First-principles data

Q: What does RPBE give for Rh/Ru(0001) (single adatom, 1 ML H in fcc hollows) (remark: the same calculation in r2SCAN+rVV10 missed its lab check on metal adatoms)?
A: The E_ad, free-atom reference (negative for exothermic adsorption) is -3.535 eV.

Task: estimate the RPBE result for a single Ir adatom on Ir(111) at −3% biaxial strain (remark: the same calculation in r2SCAN+rVV10 missed its lab check on metal adatoms).
Answer: E_ad, free-atom reference (negative for exothermic adsorption) -4.537 eV

Task: estimate the RPBE result for a single Cu atom adsorbed on the W(110) surface at a biaxial tensile strain of 3% (remark: the same calculation in r2SCAN+rVV10 missed its lab check on metal adatoms).
Answer: E_ad, free-atom reference (negative for exothermic adsorption) -3.133 eV

Q: What does GGA-PBEsol give for a single Cu adatom on Cu(111) at an S coverage of 0.25 ML (remark: the same calculation in r2SCAN+rVV10 missed its lab check on metal adatoms; the added element's arrangement is assumed)?
A: The E_ad, free-atom reference (negative for exothermic adsorption) is -3.876 eV.

Q: What does RPBE give for a single F adatom on the Mo(110) surface (remark: not checked against measurements)?
A: The E_ad, free-atom reference (negative for exothermic adsorption) is -4.654 eV.

Task: estimate the r2SCAN+rVV10 result for a single Ru adatom on Ta(110) with Al in a quarter of its top layer (remark: this method missed its lab check on metal adatoms; the added element's arrangement is assumed).
Answer: E_ad, free-atom reference (negative for exothermic adsorption) -6.735 eV

Task: estimate the RPBE result for an isolated Au adatom on the bare TiN(100) surface (remark: the same calculation in r2SCAN+rVV10 missed its lab check on metal adatoms; the program warned about an electronic state).
Answer: E_ad, free-atom reference (negative for exothermic adsorption) -2.024 eV

Task: estimate the r2SCAN+rVV10 result for Co adatom (single) on Co(0001), top layer Co_3Ta in composition (remark: this method missed its lab check on metal adatoms; the added element's arrangement is assumed).
Answer: E_ad, free-atom reference (negative for exothermic adsorption) -4.487 eV

Q: What does RPBE give for a single Ru adatom on two layers of pseudomorphic Ir on Rh(111) (remark: the same calculation in r2SCAN+rVV10 missed its lab check on metal adatoms; functionals disagree on its spin; the added element's arrangement is assumed)?
A: The E_ad, free-atom reference (negative for exothermic adsorption) is -4.414 eV.